PtMn3 in Pm-3m, #221, (110)-plane biaxial strain: +3%, cell clamped out of plane by MVS → net magnetic moment μ 2.81 Bohr magnetons per atom
TiGe3C4 in R3m, #160 by vdW-DF-cx → calculated smallest direct gap 1.726 eV
defect chalcopyrite Al2HgSe4 in I-4, #82 by DFT-PBEsol → volumetric mass density 5.339 g cm⁻³, ⟨dNN⟩ 2.444 angstrom, unit-cell edge length a 5.737 angstrom, unit cell dimension c 10.78 angstrom, mean nearest-neighbour (NN) distance of aluminum for a coordination number of 4 2.409 angstrom; vs experiment: a = 5.708, c = 10.74 Å (defect chalcopyrite, 298 K); Al2HgSe4 (spinel, Fd-3m): density 6.06 g/cm³ (metastable high-pressure phase, X-ray density)
TaHfB4 in P6/mmm, #191 by DFT-PBEsol → basal-plane ρe-ph at 300 K 5.482 micro-ohm cm, 300 K lattice-scattering resistivity along c 6.592 micro-ohm cm, e-ph coupling constant 0.358, electron mean free path at 300 K 16.20 nm
CaZnN in P42/mmc by DFT-PBEsol → elastic stiffness constant C33 108.6 GPa, elastic stiffness constant C44 41.05 GPa, free-carrier plasma energy averaged over all directions 5.126 eV, ħω_p,ab 5.931 eV, ωp ∥ c 2.912 eV, mean ρ0 × λ over crystal directions 12.02 10⁻¹⁶ Ω m²
In3AgRh2 in P4/mmm, #123 by PBEsol+DMFT → largest paramagnetic-state d-shell local moment at long times 0.066 Bohr magnetons, maximum instantaneous local moment of a d shell 1.127 Bohr magnetons, quasiparticle mass enhancement factor m*/mb 1.091
AuLaSi in I-4m2, #119 by DFT-r2SCAN → resistivity ρ at 300 K 81.0 micro-ohm cm
CuNiTe in F-43m, #216, P = 20 GPa by DFT-HSE06 → mean atomic volume 14.5 Å³/atom
TiTe2Se in P21/m, #11 by TM (remark: doubtful: it includes the strain energy of another functional's geometry) → E_mix (ref. TiSe3 and TiTe3, both P21/m) -23.11 meV per atom
Pt7Mn in Fm-3m, #225 by DFT-HSE06 (remark: not the ground state) → net magnetic moment μ 0.89 Bohr magnetons per atom
TiSi3C4 in P-4m2 by DFT-PBEsol → calculated bandgap 0.98 eV
MgScZr2C in P4/mmm by DFT-PBEsol → in-plane ρλ product 16.40 10⁻¹⁶ Ω m², product of resistivity and electron mean free path along the c direction 17.71 10⁻¹⁶ Ω m², νH 0.208, longitudinal wave speed cL in a polycrystal 6.912 km/s, transverse elastic wave velocity in the polycrystal 4.195 km/s, Debye temperature from elastic constants 518.3 K
TlK3Sr2O4 in Cm, #8 by evGW0@r2SCAN → calculated bandgap 2.67 eV
indium nitride in F-43m, #216, -1.5% biaxial strain parallel to (110) by SevenNet-l3i5 (machine-learned potential) → lowest zone-centre optic mode frequency (negative when imaginary) 435.6 cm^-1
Zn3GeN in Pm-3m, #221 by N12 → mean atomic volume 14.0 Å³/atom
PdTaS2 in P-6m2, #187 by DFT-HSE06 → density of electronic states g(E) within roughly 0.2 eV on either side of the Fermi level 0.388 states/eV per atom, mean carrier speed at the Fermi energy 4.519 10⁵ m/s